Simulation summary

r²SCAN+rVV10 run on W (Fd-3m), biaxially strained by +1.5% in the (001) plane finished: density of states within about 0.2 eV of the Fermi level = 1.274 states/eV per atom
MACE-MPA-0 (machine-learned potential) run on PtPd2Ge4 (R-3m) finished: elastic constant C44 = 27.31 GPa, Poisson's ratio (Hill average) = 0.413, longitudinal speed of sound in a polycrystal = 3.704 km/s, transverse speed of sound in a polycrystal = 1.423 km/s, elastic Debye temperature = 183.7 K
r²SCAN run on NiMo2Si2 (C2/m), uniaxial [001] strain of +1% finished: density of states within about 0.2 eV of the Fermi level = 0.431 states/eV per atom, energy relative to the unstrained cell = 0.786 meV/atom, uniaxial stress, positive in tension = 2.080 GPa
GGA-PBEsol run on Ruddlesden–Popper K2NiF4 (remark: not the ground state) finished: net magnetic moment = 0.29 μB per atom
HSE06 run on TaVP2O10 (P4mm), at 2 GPa finished: onset of strong absorption (10 per μm) = 3.673 eV, reflectance at 589 nm = 10.78 %, refractive index at 589 nm = 1.978, extinction coefficient at 589 nm = 0.000, refractive index at 193 nm = 2.025, extinction coefficient at 193 nm = 0.337
LDA run on LiVPtZn (F-43m) finished: bulk modulus = 169 GPa
HSE12 run on Hf4Zr2FeAs2 (Amm2), -2% uniaxial strain along [010] finished: density of states within about 0.2 eV of the Fermi level = 0.418 states/eV per atom, energy relative to the unstrained cell = 4.804 meV/atom, uniaxial stress, positive in tension = -4.160 GPa
MACE-MPA-0 (machine-learned potential) run on Sr2HfPtO6 (C2/m) finished: formation energy = -2.62 eV per atom